Calculated properties

At the r2SCAN meta-GGA level, an O atom (bonded to 4 Zn; 2.86 Å from the defect) at an O vacancy holding one H (charge +1; as H on metal; the missing O was bonded to 2 In and 2 Zn; nearest metals Zn at 2.0 Å, In at 2.2 Å, Zn at 2.3 Å, In at 2.4 Å and In at 2.8 Å) in amorphous In-Zn mixed oxide with a molar In-to-Zn ratio of 1:5 (remark: such values missed their lab check; a learned potential made the glass; the sign means little, as η is near 1) shows a quadrupole coupling C_Q of ¹⁷O of -2.26 MHz and a field-gradient asymmetry η of 0.94. At the HSE06 on r²SCAN geometries level, an O atom (bonded to 2 In and 2 Ga; 3.86 Å from the defect) at an O vacancy (charge +2; the missing O was bonded to 1 In and 2 Ga; nearest metals Ga at 1.7 Å, Ga at 2.0 Å, In at 2.5 Å, Ga at 3.0 Å and Ga at 3.0 Å) in amorphous In-Ga oxide (In:Ga = 1:2) (remark: such values missed their lab check; a learned potential made the glass; the sign means little, as η is near 1) shows a quadrupole coupling C_Q of ¹⁷O of 3.71 MHz. At the r2SCAN meta-GGA level, an O atom (bonded to 3 Ga; 2.69 Å from the defect) at an O vacancy holding one H (charge +1; as H on metal; the missing O was bonded to 1 In, 2 Ga and 1 Zn; nearest metals Ga at 1.8 Å, Zn at 2.1 Å, Ga at 2.3 Å, In at 2.4 Å and Ga at 3.5 Å) in a-In–Ga–Zn–O with cation ratio In:Ga:Zn = 1:4:1 (remark: such values missed their lab check; a learned potential made the glass) shows a quadrupole coupling C_Q of ¹⁷O of 4.89 MHz and a field-gradient asymmetry η of 0.67. According to LAK on r²SCAN geometries, an O atom (bonded to 1 Ga and 3 Zn at 1.84 to 2.27 Å) in amorphous Ga-Zn oxide (Ga:Zn = 2:1) (defect-free, quenched sample 8) (remark: such values missed their lab check; a learned potential made the glass) has a quadrupole coupling C_Q of ¹⁷O of 2.44 MHz. At the LAK on r²SCAN geometries level, an O atom (bonded to 3 In and 1 Zn; 3.68 Å from the defect) at an O vacancy holding one H (charge +1; as H on metal; the missing O was bonded to 4 In; nearest metals In at 2.1 Å, In at 2.2 Å, In at 2.4 Å, In at 2.8 Å and Zn at 3.7 Å) in amorphous In-Zn mixed oxide with a molar In-to-Zn ratio of 2:1 (remark: such values missed their lab check; a learned potential made the glass; the structure isn't a minimum in HSE06) shows a quadrupole coupling C_Q of ¹⁷O of 1.14 MHz. According to r2SCAN meta-GGA, an O atom (of a hydroxyl; neighbours Ga at 1.95 Å (which has 4 O), In at 2.33 Å (6 O), In at 2.34 Å (6 O); H at 0.978 Å; 0.98 Å from the defect) at an O vacancy holding two H (charge +2; as one H on metal and a hydroxyl; the missing O was bonded to 4 In; nearest metals In at 2.1 Å, In at 2.2 Å, In at 2.5 Å, In at 2.6 Å and Ga at 3.6 Å) in amorphous In-Ga mixed oxide with a molar In-to-Ga ratio of 2:1 (remark: such values missed their lab check; a learned potential made the glass) has a quadrupole coupling C_Q of ¹⁷O of -5.26 MHz and a field-gradient asymmetry η of 0.59. According to LAK on r²SCAN geometries, an O atom (bonded to 3 In and 1 Zn; 3.37 Å from the defect) at an O vacancy holding one H (charge +1; as H on metal; the missing O was bonded to 1 In, 1 Ga and 2 Zn; nearest metals Ga at 1.9 Å, Zn at 2.3 Å, In at 2.5 Å, Zn at 2.6 Å and Ga at 3.2 Å) in a-In–Ga–Zn–O with cation ratio In:Ga:Zn = 3:2:1 (remark: such values missed their lab check; a learned potential made the glass; includes a lasting rearrangement of the glass) has a quadrupole coupling C_Q of ¹⁷O of -2.22 MHz. At the HSE06 on r²SCAN geometries level, an O atom (bonded to 3 In; 3.89 Å from the defect) at an O vacancy with one H 3.2 Å away (charge -1; as H on metal; the missing O was bonded to 1 In, 1 Ga and 2 Zn; the metals nearest to the vacant site are Ga at 1.5 Å, In at 1.9 Å, Zn at 2.2 Å, In at 3.0 Å and In at 3.6 Å) in a-In–Ga–Zn–O with cation ratio In:Ga:Zn = 2:1:2 (remark: such values missed their lab check; a learned potential made the glass; metals trap two of the electrons, and in HSE06 such forms are almost never as stable as charge +1) shows a quadrupole coupling C_Q of ¹⁷O of 5.10 MHz. According to r2SCAN meta-GGA, an O atom (bonded to 1 In and 2 Ga; 2.96 Å from the defect) at interstitial H (charge -1; as H on metal; nearest metals Ga at 1.5 Å, Ga at 2.3 Å, Ga at 2.9 Å, Ga at 3.3 Å and In at 3.4 Å) in amorphous In-Ga mixed oxide with a molar In-to-Ga ratio of 1:5 (remark: such values missed their lab check; a learned potential made the glass; usually not the lowest form at this charge) has a quadrupole coupling C_Q of ¹⁷O of 6.17 MHz and a field-gradient asymmetry η of 0.27. According to HSE06 on r²SCAN geometries, an O atom (bonded to 2 Ga and 1 Zn; 3.32 Å from the defect) at interstitial H (charge +1; as a hydroxyl; nearest metals Ga at 2.3 Å, Ga at 2.4 Å, Ga at 2.5 Å, Ga at 2.6 Å and Ga at 3.4 Å) in amorphous Ga-Zn mixed oxide with a molar Ga-to-Zn ratio of 5:1 (remark: such values missed their lab check; a learned potential made the glass; includes a lasting rearrangement of the glass) has a quadrupole coupling C_Q of ¹⁷O of 5.44 MHz. According to HSE06 on r²SCAN geometries, an O atom (bonded to 2 Ga and 1 Zn; 2.59 Å from the defect) at interstitial H (charge -1; as H on metal; nearest metals Zn at 1.6 Å, Zn at 1.6 Å, Ga at 2.7 Å, Ga at 3.0 Å and Ga at 3.4 Å) in amorphous Ga-Zn oxide (Ga:Zn = 1:1) (remark: such values missed their lab check; a learned potential made the glass; usually not the lowest form at this charge; includes a lasting rearrangement of the glass) has a quadrupole coupling C_Q of ¹⁷O of 6.12 MHz. According to HSE06 on r²SCAN geometries, an O atom (bonded to 1 In, 1 Ga and 2 Zn; 3.37 Å from the defect) at an O vacancy (charge +2; the missing O was bonded to 1 In, 1 Ga and 1 Zn; nearest metals Zn at 2.3 Å, In at 2.4 Å, Ga at 2.6 Å, In at 3.0 Å and In at 3.2 Å) in amorphous In-Ga-Zn oxide (In:Ga:Zn = 2:3:1) (remark: such values missed their lab check; a learned potential made the glass; includes a lasting rearrangement of the glass; the sign means little, as η is near 1) has a quadrupole coupling C_Q of ¹⁷O of -3.35 MHz. According to r2SCAN meta-GGA, an O atom (bonded to 2 In and 1 Ga; 3.97 Å from the defect) at interstitial H (charge -1; as H on metal; nearest metals In at 1.9 Å, In at 1.9 Å, In at 2.4 Å, In at 3.1 Å and In at 3.2 Å) in amorphous In-Ga oxide (In:Ga = 3:1) (remark: such values missed their lab check; a learned potential made the glass; usually not the lowest form at this charge) has a quadrupole coupling C_Q of ¹⁷O of -3.11 MHz and a field-gradient asymmetry η of 0.88. At the r2SCAN meta-GGA level, an O atom (of a hydroxyl; neighbours Ga at 1.89 Å (which has 5 O), Ga at 1.99 Å (4 O); H at 0.987 Å; 0.99 Å from the defect) at interstitial H (charge -1; as a hydroxyl; nearest metals Ga at 2.4 Å, Ga at 2.5 Å, Ga at 2.7 Å, Ga at 2.7 Å and Ga at 2.8 Å) in glassy Ga<sub>2</sub>O<sub>3</sub> (remark: such values missed their lab check; a learned potential made the glass; metals trap two of the electrons; the sign means little, as η is near 1) shows a quadrupole coupling C_Q of ¹⁷O of -5.09 MHz and a field-gradient asymmetry η of 0.90. According to LAK on r²SCAN geometries, an O atom (bonded to 2 In and 2 Zn at 1.99 to 2.25 Å) in amorphous In-Zn mixed oxide with a molar In-to-Zn ratio of 1:2 (quenched structure 6, no defects) (remark: such values missed their lab check; a learned potential made the glass) has a quadrupole coupling C_Q of ¹⁷O of 2.07 MHz. At the HSE06 on r²SCAN geometries level, an O atom (bonded to 3 Ga; 3.41 Å from the defect) at interstitial H (charge -1; as a hydroxyl; nearest metals Ga at 2.3 Å, Ga at 2.6 Å, In at 2.6 Å, Ga at 2.7 Å and In at 2.7 Å) in amorphous In-Ga mixed oxide with a molar In-to-Ga ratio of 1:1 (remark: such values missed their lab check; a learned potential made the glass; metals trap two of the electrons, and in HSE06 such forms are almost never as stable as charge +1; includes a lasting rearrangement of the glass) shows a quadrupole coupling C_Q of ¹⁷O of 5.35 MHz.